Calculated properties

With SevenNet-l3i5 (machine-learned potential), we obtain for O substituting for N (next to 2 Nb and 4 Ti) in Ti3Nb2C2N3 (I4/mmm) (1 in 15) an energy of substitution of -1.26 eV.
With SevenNet-0 (machine-learned potential), we obtain for a neutral Si vacancy (site 6 of 7) in SnGe2Si7 (P1) (30-atom cell, from the pure elements) a defect formation energy of 1.11 eV.
With HSE06 hybrid DFT, we obtain for Sn substituting for Al (site 6 of 6) in Al6PAsSb4 (P1) (1 in 24) a calculated largest Eg near the Fermi energy of 1.107 eV and a calculated gap between the highest occupied and lowest unoccupied levels of 0.000 eV.
With DFT (PBEsol), we obtain for the (11-20) surface of Mn3Fe2Co2 (R-3m) (6.1 Å film) (remark: doubtful) an average nearest-neighbor distance of 2.369 Å, a z_max − z_min of the slab's atomic positions of 4.904 Å and a minimum interatomic distance of 2.330 Å.
Calculations on Mg₂GeO₄ (I4₁/amd) with r2SCAN meta-GGA yield a length of lattice vector a of 5.829 Å and a unit-cell edge length c of 8.240 Å.
Calculations on the (11-20) surface of Ba2PtCu (R3m) (6.7 Å film) with r2SCAN meta-GGA yield an E_vac − EF of 2.47 eV.
Calculations on Sc₄C₂F₃ (P3̄m1) with SevenNet-l3i5 (machine-learned potential) (remark: doubtful: it includes the strain energy of another functional's geometry) yield a heat of formation of -2.15 eV per atom.
Calculations on Ti2ZrCo3 (P4/mmm) with HSE06 hybrid DFT yield a D(E) averaged from about 0.4 eV below to about 0.4 eV above EF of 0.531 states/eV per atom.
With HSE06 hybrid DFT, we obtain for a (100)-cut slab of ZrAuCu (thickness: approx. 8 Å) an E_vac − EF of 3.85 eV.
With HSE06 hybrid DFT, we obtain for the (100) surface of GeSiC (I-4m2) (10.0 Å film) a calculated energy band gap of 0.00 eV.
With DFT (PBEsol), we obtain for YAuSi(001) (Pnma) (3.9 Å thick film) an average nearest-neighbor distance of 2.573 Å, a z_max − z_min of the slab's atomic positions of 2.615 Å and a minimum interatomic distance of 2.427 Å.
Calculations on Ti₂Co₃NiAl₁₀ (Amm2) with MACE-MPA-0 (machine-learned potential) yield an atomic volume of 13.8 Å³/atom.
Calculations on Au substituting for Pd (site 1 of 4) in Ti2NbPd8 (P-1) (1 in 24) with DFT (PBEsol) yield a D(E) averaged from about 0.4 eV below to about 0.4 eV above EF of 0.583 states/eV per atom.
Calculations on Mg₂CdZnO₄(010) (Cm) (5.0 Å thick film) with r2SCAN meta-GGA yield a calculated direct band gap of 2.214 eV.
With DFT (PBEsol), we obtain for O substituting for N (ON) in SrNiSiN (P4/nmm) (substitution level 1/8) an energy of substitution of -3.26 eV.
With HSE06 hybrid DFT, we obtain for a (100)-cut slab of YAu (approximately 11 Å thick, with Co on the outermost Au sites) a D(E) averaged from about 0.2 eV below to about 0.2 eV above EF of 0.531 states/eV per atom, a spin polarization ratio near the Fermi energy of 6.55 % and a largest local spin magnetic moment μ_spin of 1.827 Bohr magnetons.
Calculations on a neutral Zr-on-Si antisite (site 2 of 3) in Zr2PtNi3Si4 (P-4m2) (40-atom cell) with MS-B86bl yield a D(E) averaged from about 0.4 eV below to about 0.4 eV above EF of 0.486 states/eV per atom.
With GAM, we obtain for Hf substituting for Au in β-Ti3Au (Pm-3n) (1 in 8) a D(E) averaged from about 0.4 eV below to about 0.4 eV above EF of 1.345 states/eV per atom.
With r2SCAN+D3(BJ)-ATM, we obtain for Hf substituting for Ta (HfTa) in ZrTaN₃ (Pnma) (substitution level 1/8) (remark: doubtful: it includes the strain energy of another functional's geometry) an energy of substitution of 0.00 eV.
Calculations on La2CuAl6Si4 (R-3m) with r2SCAN meta-GGA yield a length of lattice vector a of 4.167 Å and a unit-cell edge length c of 52.70 Å.
With DFT (PBEsol), we obtain for MgGa₅(110) (C2/m) (11.0 Å thick film) (remark: doubtful) a D(E) averaged from about 0.2 eV below to about 0.2 eV above EF of 0.369 states/eV per atom.
Calculations on Pd₃ZnIn₂(101) (P4/mmm) (9.0 Å thick film) with HSE06 hybrid DFT yield a D(E) averaged from about 0.2 eV below to about 0.2 eV above EF of 0.309 states/eV per atom.
Calculations on the (100) surface of NbW2 (Cmmm) (4.8 Å film) with HSE06 hybrid DFT yield a D(E) averaged from about 0.2 eV below to about 0.2 eV above EF of 0.751 states/eV per atom.
With HSE06 hybrid DFT, we obtain for RbLiPdF₆ (P312) a calculated direct band gap of 4.773 eV.
With GAM, we obtain for Ag2HgI4 (I-42m) (remark: doubtful: it includes the strain energy of another functional's geometry) a heat of formation of -0.43 eV per atom.
With PET-OMat-S (machine-learned potential), we obtain for ScSbSe (P4/nmm) an atomic volume of 24.3 Å³/atom.
With r2SCAN meta-GGA, we obtain for the (11-20) surface of In5NAs3Sb (R3m) (4.2 Å film) a γ_surf of 0.30 J/m2.
Calculations on Pd₂Se₃(010) (Pbcn) (6.5 Å thick film) with r2SCAN meta-GGA yield an average nearest-neighbor distance of 2.447 Å, a z_max − z_min of the slab's atomic positions of 5.704 Å and a minimum interatomic distance of 2.425 Å.
With DFT (PBEsol), we obtain for a neutral Pt vacancy (next to 6 Co, 2 Ni and 4 Pt) in Co5Pt6Ni (Immm) (36-atom cell, from the pure elements) a defect formation energy of 2.24 eV.
Calculations on La₅YBi₂Te₄ (C2) with r2SCAN meta-GGA yield an atomic volume of 34.3 Å³/atom.
Calculations on a neutral Ni vacancy defect (VNi) (site 1 of 2) in FePdNi₆ (P6̄m2) (pure-element reservoirs, 24-atom supercell) with r2SCAN meta-GGA (remark: doubtful: it includes the strain energy of another functional's geometry) yield a defect formation energy of 1.15 eV.
With PET-OMat-S (machine-learned potential), we obtain for Tl5Br4I (C2/m) a min. optical phonon freq. at Γ (imag. as negative) of 23.54 cm^-1.